First-principles data

Calculations on Sr2NH (strontium nitride hydride) (#166) with HSE06 yield a calculated min. direct gap of 2.72 eV and a calculated Eg (with SOC) of 2.72 eV.